Simulation summary

With DFT (r2SCAN), we obtain for LiAlGe (P4/nmm) a net moment of 0.0 μB/atom.
With r2SCAN+rVV10, we obtain for K3RhCl6 (P21/c) a density of 2.68 g/cm³, an energy above competing phases of 29 meV/atom and a cohesive energy of 3.40 eV/atom.
Calculations on Ge3Te2Se (P3m1) with r2SCAN+D4 yield a holes' least distance to the next band, among the states near their edge of 0.18 eV, a hole mass in the lightest direction of 0.43 mₑ, a hole mass in the heaviest direction of 17.71 mₑ, a holes' distance to the next band at their edge of 0.30 eV and a complexity factor of the electrons of 8.8.
With hybrid DFT (HSE06), we obtain for AgScS2 (R-3m) a calculated least direct gap of 2.94 eV.
Calculations on Ti4WSb (Cmmm) with PET-MAD, harmonic (on a structure that the potential relaxed and DFT didn't) yield a lowest optical phonon at Γ (negative if imaginary) by a learned potential of 99 cm⁻¹, a highest phonon at Γ without the LO shift by a learned potential of 290 cm⁻¹, a lowest phonon among the waves that double the cell (negative if imaginary) by a learned potential of 40 cm⁻¹, a most imaginary phonon (negative, or 0 if there is none) by a learned potential of 0 cm⁻¹, a top of the phonon spectrum by a learned potential of 305 cm⁻¹ and a mean phonon frequency by a learned potential of 189 cm⁻¹.
Calculations on NdTbO3 (P3m1) with DFT (r2SCAN) (remark: 4f moments left out) yield a net moment of 0.0 μB/atom.
Calculations on Sr5Al5Si3H2 (R3m) with DFT (r2SCAN) yield a logarithmic mean energy of the phonons that couple in r2SCAN of 15.8 meV, a London penetration depth without defects in r2SCAN of 87 nm, a coherence length without defects in r2SCAN of 393 nm, a spread of the superconducting gap over the Fermi surface in r2SCAN of 127 % and a product of λ and the phonons' mean square energy in r2SCAN of 280 meV².
Calculations on GdNiB4 (Cmmm) with DFT (r2SCAN) (remark: the magnetic order is undecided) yield a net moment of 0.0 μB/atom.
Calculations on PtSn4 (Ccce) with r2SCAN, from the optical spectrum yield a plasma energy of the free electrons of 3.82 eV.
Calculations on TeCl4 (P41212) with r2SCAN+rVV10 yield a net moment of 0.0 μB/atom.
With DFT (r2SCAN), we obtain for Zr2Te4O11Cl2 (P-1) an electronic permittivity of 4.39.
Calculations on Mo5NiGe2 (I4/mcm) (compare: mixture) with PBEsol against the same mixture yield an energy in PBEsol above the mixture of its competing phases of 81 meV per atom.
With DFT (r2SCAN), we obtain for HfNbP (Pnma) (non-spin-polarized) an energy of formation of -1.1 eV/atom.
With DFT (r2SCAN), we obtain for Cs2HfF6 (P-3m1) (gap: own, wavelength: 589, thickness: 500) a calculated height of the onset of absorption above the band gap of 0.18 eV, a calculated Kane energy of the transition across the least direct gap of 0.64 eV, a spread of the onset of absorption between polarisations of 0.09 eV, an absorption coefficient at 589 nm of 0.00 per μm, a limiting solar efficiency of a film 500 nm thick of 0.0 % and a refractive index at 589 nm of 1.56.
Calculations on Zr2CN (P4/mmm) with DFT (PBEsol) yield a phonon-limited resistivity at 300 K along the best direction of 11.80 μΩ cm, a ratio of the highest to the lowest resistivity by direction of 1.18, a phonon-limited resistivity at 77 K by Ziman's formula of 0.87 μΩ cm, a rise of the phonon-limited resistivity with temperature at 300 K of 0.48 % per K, a Drude lifetime of the electrons at 300 K of 10.1 fs and a plasma energy in PBEsol of 6.09 eV.
With r2SCAN+rVV10, from the Fermi surface, we obtain for ReCu3Al2 (P4/nmm) a mean plasma frequency of 5.21 eV.
With r2SCAN, averaged at 300 K, we obtain for HgPSe2S (P-1) a mean hole mass of 0.67 mₑ.
Calculations on Nb12AlGe2Te (Fm-3) with linear response in r2SCAN yield an electron-phonon coupling λ in r2SCAN of 1.64.
Calculations on RbZnAlP2 (P63mc) (temperature: 300) with Boltzmann equation in PET-MAD, on a structure that the potential relaxed and DFT didn't yield a mean lattice thermal conductivity at 300 K by the Boltzmann equation in a learned potential of 5.38 W/(m K), a lattice thermal conductivity in its best direction at 300 K by the Boltzmann equation in a learned potential of 7.08 W/(m K), a lattice thermal conductivity in its worst direction at 300 K by the Boltzmann equation in a learned potential of 1.99 W/(m K), a ratio of the best direction's lattice thermal conductivity to the worst's at 300 K by the Boltzmann equation in a learned potential of 3.56, a mean lattice thermal conductivity with one isotope of each element at 300 K by the Boltzmann equation in a learned potential of 5.47 W/(m K) and a mean width of the phonons, as a share of their frequency, at 300 K by the Boltzmann equation in a learned potential of 1.7 %.
With hybrid DFT (HSE06), we obtain for Ba5Ta4S15 (C2/m) a calculated band gap of 1.4 eV.
With DFT (r2SCAN), we obtain for Li2HgSiO4 (I-42m) a calculated band gap of 1.7 eV.
With DD-r2SCANH with spin-orbit coupling, we obtain for KNaRhH5 (Cm) a calculated band gap of 3.2 eV.
With r2SCAN+rVV10, we obtain for Lu2ZrSb2 (P4/nmm) a density of 8.88 g/cm³, an energy above competing phases of 5 meV/atom, a cohesive energy of 5.16 eV/atom and a states at Fermi level of 0.50 per eV per atom.
With r2SCAN, from the Fermi surface, we obtain for Ta2Mo (P-3m1) a mean plasma frequency of 6.32 eV.